DFT results

With PBE0-D3(BJ) on r2SCAN+rVV10 geometries, we obtain for the reaction B-O + H2 → B-H + H-O of one molecule with one B-O bond in B-doped silica glass with B/Si = 4/15 (simulated as Si<sub>30</sub>B<sub>8</sub>O<sub>72</sub>) (one representative 1.36 Å B–O bond in a 125° B–O–Si linkage, with 3 O ligands on the attacked B and 1 B and 1 Si on the leaving O) (remark: the glass is a bond-switching model) a theoretical zone-centre energy gap of the cell prior to the molecule's arrival of 8.24 eV and a theoretical reactant-state energy gap of the cell at the Gamma point (molecule alongside) of 8.29 eV. Calculations on the reaction P=O + HCl → P(Cl)-OH of one molecule with one P=O bond in BPSG (Si<sub>28</sub>B<sub>6</sub>P<sub>4</sub>O<sub>75</sub> model, Si:B:P = 14:3:2) (for a typical P=O bond of 1.45 Å, d(P–O) = 1.45, 1.57, 1.57, 1.58 Å at the attacked P, doubly bonded O coordinated to 1 P) with PBE0-D3(BJ) on r2SCAN+rVV10 geometries (remark: the glass is a bond-switching model) yield a theoretical zone-centre energy gap of the cell prior to the molecule's arrival of 7.73 eV, a theoretical reactant-state energy gap of the cell at the Gamma point (molecule alongside) of 7.57 eV, a theoretical E<sub>LUMO</sub> − E<sub>HOMO</sub> at Γ for the TS cell of 7.16 eV and a theoretical band gap E<sub>g</sub> of the simulation cell (Γ point, product) of 7.21 eV.